Computed values

crystal  space group  case  functional  result  experimental value
body-centered cubic niobium metal(1 1 1)  -  t<sub>film</sub> = 5.7 Å  optB88-vdW  near-Fermi-level density of states (DOS, window half-width ≈ 0.2 eV) 0.822 states/eV per atom  -
ScTaB<sub>2</sub>(1 0 0)  Pmn2<sub>1</sub>  t<sub>film</sub> = 4.7 Å  PET-OMat-S (machine-learned potential)  surface energy σ 2.6 J m⁻²  -
elemental silver  -  (111) film, approx. thickness 12 Å, Au instead of the outermost Ag  PBEsol  computed band gap 0.0 eV  -
hcp zirconium(0001)  -  t<sub>film</sub> = 12.8 Å  PBE  work function Φ 4.2 eV  Zr (P63/mmc): work function = 4 eV